First-principles data

At the r2SCAN+rVV10 level, In4GaP2Sb3 [Cm] (remark: doubtful: it includes the strain energy of another functional's geometry) shows a formation energy of -0.23 eV/atom.
At the GGA-PBEsol level, N_O in Ba2MnMoO6 [#225] (with 4.17% nitrogen) (remark: doubtful: the moment doesn't fit the electron count, so bands are partly filled on this k-mesh) shows a total spin magnetic moment of the cell of 15.43 Bohr magnetons and a largest local magnetic moment (spin contribution) of 3.731 Bohr magnetons.
According to PET-OMat-S (machine-learned potential), neutral Sb_Ga in In2GaAlSb4 [#115] (32-atom supercell, referenced to the pure elements) has an energy of formation of 1.23 eV.
At the r²SCAN level, Cs3TlSn2Cl12 [#115] shows a volume per atom of 30.9 Å³ per atom.
At the GGA-PBEsol level, Ca2Sn2SiGeO10 [C2] shows an average distance from Si to its 4 nearest neighbors of 1.654 angstrom and an average distance from Ge to its 4 nearest neighbors of 1.762 angstrom.
At the GGA-PBE level, the (11-20) surface plane of Cd3Se2Te [#156] (film 6.7 angstroms in thickness) shows a mean nearest-neighbor separation of 2.669 angstrom, a slab thickness d between the centres of the outermost atoms of 5.139 angstrom and a shortest nearest-neighbor distance of 2.617 angstrom.
At the SevenNet-0 (machine-learned potential) level, O_N (next to 3 Si) in Ge3Si3N8 [#146] (1 in every 16 substituted) shows a substitutional energy of -1.45 eV.
According to r²SCAN, neutral v_O (site 1 of 8) in NaV3O8 [#11] (48-atom supercell, referenced to the pure elements) (remark: doubtful: it includes the strain energy of another functional's geometry) has an energy of formation of 3.97 eV.
According to vdW-DF-cx, a two-dimensional crystal of VMoO5 [#85] (2-layer stack) has a net magnetic moment μ of 0.13 Bohr magnetons per atom.
At the PBEsol+D3 level, a neutral H vacancy (site 1 of 2) in Mg3H4O5 [P-3m1] (48-atom cell) shows a total spin magnetic moment of the cell of 1 Bohr magnetons and a largest local magnetic moment (spin contribution) of 0.608 Bohr magnetons.
At the PET-OMAD-S (machine-learned potential) level, Hf6C5N [C2/m] shows an incompressibility of 236 GPa.
At the GGA-PBEsol level, Sb_Mn in CsRbMnF6 [#216] (1 in every 4 substituted) shows a lattice parameter a of 8.791 angstrom, an average bond length at the dopant site (6 nearest neighbors) of 1.911 angstrom and an atomic volume change ΔΩ/Ω0 of 3.518 %.
At the HSE level, CsRbSnBr6 [#216] shows a theoretical band gap of 2.35 eV.
According to GGA-PBE, the (11-20) surface plane of CuPt-ordered InGaSb2 (film 6.8 angstroms in thickness) has an EA of 4.42 eV.
At the GGA-PBEsol level, the (100) surface plane of GeSi2C2Sn [#44] (film 9.3 angstroms in thickness) shows a vacuum work function of 4.39 eV.
At the LAK level, Sb_Ti in dolomite-type BaB2TiO6 [#148] (1 in every 4 substituted) (remark: doubtful: it includes the strain energy of another functional's geometry) shows a substitutional energy of 6.98 eV.
At the RPBE level, a two-dimensional crystal of Hf2SnO6 shows an ionization potential of 7.86 eV.
According to PBE+D3, neutral Se_Hg in Cd2HgS2Se [#156] (+1.6% biaxial epitaxial strain on (0001) (ordered-phase indexing), 24-atom simulation cell, elemental phases as reference) (remark: doubtful: it includes the strain energy of another functional's geometry) has an energy of formation of 1.48 eV.
According to LDA, Sb_Hg in HgBa2CuO4 [#123] (1 in every 4 substituted) (remark: doubtful) has a substitutional energy of -0.50 eV.
At the MACE-MPA-0 (machine-learned potential) level, Mn_Co in CoWP [#62] (1 in every 8 substituted) shows a substitutional energy of -0.31 eV.
According to GGA-PBEsol, the (001) surface plane of PdNiSi2 [#11] (film 5.8 angstroms in thickness) has a vacuum work function of 4.63 eV.
At the r²SCAN level, TaNb3P3N [#6] shows a volume per atom of 14.7 Å³ per atom.
At the GGA-PBEsol level, neutral V_Al (next to 8 Al, 2 Ta, 1 Ti and 1 W) in TiWTa4Al18 [#65] (calculated in a cell of 48 atoms) shows an average outward movement of the atoms coordinating the defect site of -0.058 angstrom and a largest displacement magnitude among host-lattice atoms of 0.155 angstrom.
According to GGA-PBEsol, Te substituting for I in NaI [Fm-3m] (6.25% Te) has a lattice parameter a of 6.393 angstrom, an average bond length at the dopant site (6 nearest neighbors) of 3.197 angstrom and an atomic volume change ΔΩ/Ω0 of 0.041 %.